According to TASK, V_Ge near the interface of SiO2 on strain-relaxed Si0.25Ge0.75(001) (9.0 Å from interface 2 on the Si0.25Ge0.75 side, at a site with 3 Ge and 1 Si nearest neighbours) (remark: one site in one model; a nearby site is lower; a lower state of another sort isn't counted; not converged with the cell's size; the same calculation in HSE06 missed its lab check) has a Hubbard U of the defect level, U_eff, with q = 0 as the middle charge state of 0.30 eV, a Hubbard U of the defect level, U_eff, with q = -1 as the middle charge state of 0.35 eV and a Hubbard U of the defect level, U_eff, with q = -2 as the middle charge state of 0.43 eV. At the r2SCAN+rVV10 level, OH/H2O-terminated AlN(0001) (3:1, one ligand on every top Al) after HCl adsorption at 8.0 nm⁻² (1.00 nm² slab cell) (remark: a rebuilt layer, which a real surface needn't reach; the polar slab has an unscreened field; the starting surface has a lower form) shows an average Bader charge before modification on lifted surface Al bonded to 1 added Cl of 2.52 e and an average Bader atomic charge after the modification, for lifted surface Al bonded to 1 of the added Cl of 2.57 e.